Calculated properties

orthorhombic Mn$_2$HfWO$_8$ (manganese hafnium tungsten oxide) [Cmmm, no. 65]
functional: r2SCAN+U shifted to the HSE06 gap
n(0): 2.25
electronic part of the relative permittivity (ε$_{el}$): 5.06
real part of the complex refractive index at 589 nm: 2.34
static electronic birefringence: 0.306
birefringence at a wavelength of 589 nm: 0.334
photon energy hν at the 1 per micron onset of direct absorption: 2.98 eV

Na2LiCeBr6 [P21/c]
functional: r2SCAN+U shifted to the HSE06 gap
n(0): 1.69
electronic part of the relative permittivity (ε$_{el}$): 2.86
real part of the complex refractive index at 589 nm: 1.71
static electronic birefringence: 0.008
birefringence at a wavelength of 589 nm: 0.009
Abbe number: 49